Task: estimate the GLLB-SC result for a sheet of MoS2 (+2.4% biaxial strain in its plane).
Answer: hole mass (harmonic mean over directions) 1.600 m_e

Q: What does r2SCAN meta-GGA give for InAlN2 (P3m1) (-1.5% uniaxial strain along [0001])?
A: The volume is 12.8 Å³ per atom.

Q: What does MACE-MPA-0 (machine-learned potential) give for ScGaO$_3$ (R32, no. 155)?
A: The lowest optical phonon at the zone centre (negative if imaginary) is 156.2 cm⁻¹.

Q: What does SCAN give for AuTe2I (Pmma, #51) ((010)-plane biaxial strain: -1.5%) (remark: doubtful)?
A: The density of states within about 0.2 eV of the Fermi level is 0.096 states/eV per atom.

Task: estimate the HSE06@PBE result for Li5SbO5 (C2/m) (+1.5% uniaxial strain along [001]).
Answer: calculated band gap 4.76 eV

Task: estimate the r2SCAN meta-GGA result for ZnCd$_3$Pb$_2$Se$_6$ (P4/mmm, no. 123) (at 0.5 GPa).
Answer: density of states within about 0.4 eV of the Fermi level 0.121 states/eV per atom

Q: What does r²SCAN+D4 give for a nanosheet of BePTe$_3$?
A: The ionization potential is 5.03 eV.

Q: What does r2SCAN meta-GGA give for Rb2KNi3F9 (P4/mmm)?
A: The net magnetic moment is 0.13 μB per atom.